First-principles data

## amorphous InGaZnO_x (In/Ga/Zn molar ratio 3/2/1), O atom (bonded to 3 In; 3.05 Å from the defect) at interstitial H (charge -1; as a hydroxyl; nearest metals Ga at 2.6 Å, In at 2.7 Å, In at 2.8 Å, In at 3.0 Å and In at 3.4 Å)
HSE06 on r2SCAN geometries results
remark: such values missed their lab check; a learned potential made the glass; it may ionize in a larger cell; metals trap two of the electrons, and in HSE06 such forms are almost never as stable as charge +1
quadrupole coupling C_Q of ¹⁷O: 5.78 MHz

## amorphous In-Zn oxide (In:Zn = 1:3), O atom (bonded to 1 In and 3 Zn; 3.51 Å from the defect) at an O vacancy with one H 2.4 Å away (charge -1; as H on metal; the missing O was bonded to 1 In and 3 Zn; the metals nearest to the vacant site are In at 1.7 Å, Zn at 1.8 Å, Zn at 2.0 Å, Zn at 2.3 Å and In at 3.3 Å)
LAK on r2SCAN geometries results
remark: such values missed their lab check; a learned potential made the glass; it may ionize in a larger cell; metals trap two of the electrons, and in HSE06 such forms are almost never as stable as charge +1
quadrupole coupling C_Q of ¹⁷O: 2.17 MHz